DFT results

- SiH$_3$Cl* dissociation into SiH$_2$Cl* and H* on the Si-terminated C49-TiSi$_2$(021) surface (a < c < b): harmonic transition-state theory on RPBE//rev-vdW-DF2 (remark: the saddle has no imaginary mode on a rigid slab) log10 of the backward rate constant in s⁻¹ (300 °C, per site at unit coverages) 3.5, log10 of the reaction probability per collision from the gas (300 °C) -7.5
- [Ru(H$_2$PO$_4$)$_2$(H$_2$O)$_4$]+ in aqueous media, octahedral, doublet, ligand bound by 2 phosphoryl O, protonated at phosphoryl O ×4; ligand, in any protonation state: phosphate: B3LYP-D4/C-PCM with 12 explicit outer waters mean bond length from Ru to the ligand's phosphoryl O 2.021 Å, mean bond length from Ru to water 2.077 Å, number of hydrogen bonds donated to the outer waters 9, number of hydrogen bonds accepted from the outer waters 6
- CN at an selenium site in freestanding monolayer 2H-WSe$_2$: HSE06 hybrid DFT (remark: not checked against measurements) formation energy when neutral (from graphite, N2 gas and solid Se) 3.59 eV
- amorphous In-Ga oxide (In:Ga = 1:1), O atom (bonded to 1 In and 2 Ga; 2.85 Å from the defect) at interstitial H (charge -1; as H on metal; nearest metals In at 1.8 Å, Ga at 2.7 Å, In at 2.8 Å, Ga at 2.9 Å and Ga at 3.1 Å): LAK on r²SCAN geometries (remark: such values missed their lab check; a learned potential made the glass; usually not the lowest form at this charge) quadrupole coupling C_Q of ¹⁷O 4.46 MHz
- CH$_2$CF$_2$* dissociation to CHCF$_2$* + H* at the (111) surface of iridium: RPBE//rev-vdW-DF2 (remark: not checked against measurements) reaction energy (each species adsorbed separately) -0.05 eV
- CoSi2 (Fm-3m), dissolved Ta, rich limits set by the pure elements or spontaneous vacancies, ignoring other compounds: RPBE on r²SCAN geometries (remark: not checked against measurements) equilibrium activation energy of diffusion as an interstitial, from its most stable site (Co-rich) 3.19 eV, equilibrium activation energy of diffusion as an interstitial, from its most stable site (Si-rich) 2.80 eV
- amorphous In-Ga-Zn oxide (In:Ga:Zn = 2:2:1), Ga atom (bonded to 5 O at 1.84 to 2.16 Å), defect-free, quenched sample 7: HSE06 on r²SCAN geometries (remark: such values missed their lab check; a learned potential made the glass) quadrupole coupling C_Q of ⁷¹Ga 14.0 MHz
- NiAl(110) surface carrying 1.1 adsorbed chlorine atoms per nm², with no adsorbates beforehand, reaction HCl(g) → Cl(surface) + 1/2 H2(g), lateral cell area of 0.92 nm²: RPBE//r²SCAN+rVV10 (remark: r2SCAN+rVV10 missed its lab check) mean reaction energy (from zero up to this coverage) -0.50 eV